Computed values

crystal; symmetry; system; functional; remark; result; measured
Zr2Ti2Ru3N7; R3m, #160; -; HSE06; -; density of states within about 0.4 eV of the Fermi level 0.117 states/eV per atom; -
Cd4Pd2GaAl; P-6m2, #187; +2.4% biaxial strain in (0001), no Poisson relaxation; HSE06; -; density of states within about 0.2 eV of the Fermi level 0.203 states/eV per atom; -
InBiS2; R-3m; -; r2SCAN; -; "lattice constant a 3.753 Å; lattice constant c 25.35 Å; density 6.250 g/cm³; mean distance to the nearest neighbour 2.650 Å"; -
U4Te3O4; I4/mmm; +1.5% uniaxial strain along [001]; optPBE-vdW; -; largest spin moment on one atom 2.483 μB; -
MgFe2O4; Imma; -; HSE06; -; energy of formation -2.09 eV per atom; MgFe2O4 (magnesioferrite, Fd-3m): formation enthalpy -1427 kJ/mol (298.15 K)
Ba2TlPCl2; P-6m2, #187; uniaxial strain ε = -2.25% along [1-100]; rev-vdW-DF2; without LO-TO splitting; top optical phonon 249 cm⁻¹; -
PdAu6Sn; I4/mmm; -; HSE06; -; bulk modulus 139 GPa; -
zinc-blende mercury telluride; -; -; MACE-MPA-0 (machine-learned potential); -; "longitudinal speed of sound in a polycrystal 2.796 km/s; transverse speed of sound in a polycrystal 1.406 km/s; elastic Debye temperature 140.8 K"; longitudinal speed of sound 2.76 km/s (298 K), Debye temperature 141.5 K
HfTiVTe6; P3m1, #156; -; TM; -; "density of states within about 0.2 eV of the Fermi level 0.556 states/eV per atom; spin polarisation near the Fermi level 43.82 %; largest spin moment on one atom 1.476 μB"; -
MgCdZn2Se2S2; Cm; -; PBEsol; -; "lowest optical phonon at the zone centre (negative if imaginary) 39.55 cm⁻¹; mean electronic relative permittivity 6.169; long-wavelength refractive index (mean over directions) 2.484"; -
barium hexafluorostannate (BaSnF6); Fm-3m, #225; ε_biax = +1.6% in the (111) plane; evGW@r²SCAN; -; computed smallest direct gap 11.85 eV; -
BaAg2GeS3Se; P21, #4; -; r2SCAN; -; energy of formation -0.92 eV per atom; -